reaction Ni(EtCp)2* → Ni(cyclo[C(CHCH3)CHCHCHCH])(EtCp)* + H* on Ni/Si-terminated NiSi(111) precovered with 2.6 H per nm², in-plane cell area 1.54 nm² / rev-vdW-DF2 / C-H distance in the transition state (breaking bond) 1.67 Å / magnitude of the transition state's imaginary frequency (rigid slab) 586 cm-1 / net Bader charge on the adsorbate in the transition state -0.77 e / zero-point correction to the forward barrier -0.17 eV
surface reaction CH3N_ads → CH2N_ads + H_ads on RuAl(110), Al/Ru termination / rev-vdW-DF2 / C-H distance in the transition state (breaking bond) 1.56 Å / magnitude of the transition state's imaginary frequency (rigid slab) 772 cm-1 / net Bader charge on the adsorbate in the transition state -0.94 e / zero-point correction to the forward barrier -0.13 eV
the reaction (CH3)3CNH2* → CH3C(CH2)(CH3)NH2* + H* on Ru(0001) precovered with 1.3 hfac per nm², 1.59 nm² cell, hfac: hexafluoroacetylacetonate / rev-vdW-DF2 / C-H distance in the transition state (breaking bond) 1.56 Å / magnitude of the transition state's imaginary frequency (rigid slab) 964 cm-1 / net Bader charge on the adsorbate in the transition state 0.13 e / zero-point correction to the forward barrier -0.16 eV
reaction cyclo[CH2CH2CH2CH2CH2]* → cyclo[CH2CH2CH2CH2CH]* + H* on Al-terminated Ni2Al3(10-11) / rev-vdW-DF2 / C-H distance in the transition state (breaking bond) 1.50 Å / magnitude of the transition state's imaginary frequency (rigid slab) 1184 cm-1 / net Bader charge on the adsorbate in the transition state -0.81 e / zero-point correction to the forward barrier -0.17 eV
surface reaction C2H5_ads → C2H4_ads + H_ads on single-crystal Rh(100) / rev-vdW-DF2 / C-H distance in the transition state (breaking bond) 1.34 Å / magnitude of the transition state's imaginary frequency (rigid slab) 310 cm-1 / net Bader charge on the adsorbate in the transition state -0.03 e / zero-point correction to the forward barrier -0.08 eV
elementary step cyclo[CH2CH2CHCHCH2CHCHCH]* + O* -> cyclo[CCH2CH2CHCHCHCH2CH]* + OH* on the Ir(100) surface / rev-vdW-DF2 / C-H distance in the transition state (breaking bond) 1.35 Å / H-O distance in the transition state (forming bond) 1.24 Å / magnitude of the transition state's imaginary frequency (rigid slab) 1437 cm-1 / net Bader charge on the adsorbate in the transition state -0.72 e / zero-point correction to the forward barrier -0.15 eV
the reaction (Cp)* → cyclo[CCHCHCHCH]* + H* on Cu(111) / rev-vdW-DF2 / C-H distance in the transition state (breaking bond) 1.81 Å / magnitude of the transition state's imaginary frequency (rigid slab) 1030 cm-1 / net Bader charge on the adsorbate in the transition state -0.56 e / zero-point correction to the forward barrier -0.19 eV
reaction Ta(CH3)3Cl2* → Ta(CH2)(CH3)2Cl2* + H* on Si-terminated TaSi2(10-12) precovered with 6.5 CH3 per nm², in-plane cell area 1.53 nm² / rev-vdW-DF2 (remark: the surface itself rearranges; the layer rearranges into a higher form than its reference, and a lower one may exist; a lower path, on which other bonds change too, may exist) / C-H distance in the transition state (breaking bond) 1.69 Å / magnitude of the transition state's imaginary frequency (rigid slab) 954 cm-1 / net Bader charge on the adsorbate in the transition state -1.55 e / zero-point correction to the forward barrier -0.04 eV
reaction Mo(Cp)* → Mo(cyclo[CCHCHCHCH])* + H* on Mo/Si-terminated tetragonal MoSi2(110) / rev-vdW-DF2 / C-H distance in the transition state (breaking bond) 1.69 Å / magnitude of the transition state's imaginary frequency (rigid slab) 853 cm-1 / net Bader charge on the adsorbate in the transition state -0.34 e / zero-point correction to the forward barrier -0.16 eV
H loss from cyclo[CH2CH2CH2CH2CH]* to the surface, giving cyclo[CH2CH2CH2CHCH]* + H*, on Hf/N-terminated HfN(100) / rev-vdW-DF2 / C-H distance in the transition state (breaking bond) 1.83 Å / magnitude of the transition state's imaginary frequency (rigid slab) 549 cm-1 / net Bader charge on the adsorbate in the transition state -0.65 e / zero-point correction to the forward barrier -0.14 eV
N(CH3)3* → CH3N(CH2)CH3* + H* on Al/Cu-terminated η2-CuAl(001) (axes b < c < a) / rev-vdW-DF2 / C-H distance in the transition state (breaking bond) 1.58 Å / magnitude of the transition state's imaginary frequency (rigid slab) 1292 cm-1 / net Bader charge on the adsorbate in the transition state -0.66 e / zero-point correction to the forward barrier -0.20 eV
elementary step CH3CH2CH2* → CH3CHCH2* + H* on the Al/Cu-terminated θ-CuAl2(101) surface / rev-vdW-DF2 / C-H distance in the transition state (breaking bond) 1.72 Å / magnitude of the transition state's imaginary frequency (rigid slab) 594 cm-1 / net Bader charge on the adsorbate in the transition state -0.74 e / zero-point correction to the forward barrier -0.16 eV
reaction HfCp2Cl2* → Hf(cyclo[CCHCHCHCH])CpCl2* + H* on Si-terminated HfSi(210) (axes b < c < a) / rev-vdW-DF2 / C-H distance in the transition state (breaking bond) 1.52 Å / magnitude of the transition state's imaginary frequency (rigid slab) 975 cm-1 / net Bader charge on the adsorbate in the transition state -0.86 e / zero-point correction to the forward barrier -0.18 eV
the reaction Pt(CH2CHCH2)2* → Pt(CH2CHCH2)(CH2CHCH)* + H* on Si-terminated PtSi(011) (axes b < a < c) precovered with 5.7 Cl per nm², 1.58 nm² cell / rev-vdW-DF2 (remark: the layer rearranges into a higher form than its reference, and a lower one may exist; the barrier may be too low, as DFT didn't follow the whole path) / C-H distance in the transition state (breaking bond) 1.62 Å / magnitude of the transition state's imaginary frequency (rigid slab) 582 cm-1 / net Bader charge on the adsorbate in the transition state -1.23 e / zero-point correction to the forward barrier -0.17 eV
reaction Mo(CH2CHCH2)Cp(CO)2* + O* → Mo(cyclo[CCHCHCHCH])(CH2CHCH2)(CO)2* + OH* on Mo(321) precovered with 10.8 O per nm², in-plane cell area 1.67 nm² / rev-vdW-DF2 / C-H distance in the transition state (breaking bond) 1.48 Å / H-O distance in the transition state (forming bond) 1.21 Å / magnitude of the transition state's imaginary frequency (rigid slab) 1291 cm-1 / net Bader charge on the adsorbate in the transition state -0.91 e / zero-point correction to the forward barrier -0.17 eV
the reaction CH2CHCHC* → CHCHCHC* + H* on Pt(111) / rev-vdW-DF2 / C-H distance in the transition state (breaking bond) 1.58 Å / magnitude of the transition state's imaginary frequency (rigid slab) 858 cm-1 / net Bader charge on the adsorbate in the transition state -0.09 e / zero-point correction to the forward barrier -0.21 eV